formula & case & theory & remark & length of the breaking Ru-N bond in the transition state [Å] & absolute value of the transition-state imaginary frequency, frozen slab [cm⁻¹] & Bader charge on the adsorbate in the transition state (net) [e] & ZPVE correction to the forward barrier height [eV] \\
\hline
reaction Ru(Me-amd)2(CO)2* → Ru(Me-amd)(CO)2* + Me-amd* on Ru(0001) precovered with 15.7 Zn per nm² & 1.59 nm² cell, Me-amd: N,N'-dimethylacetamidinate & rev-vdW-DF2 & DFT didn't follow the whole path & 2.10 & 52 & -0.20 & 0.00 \\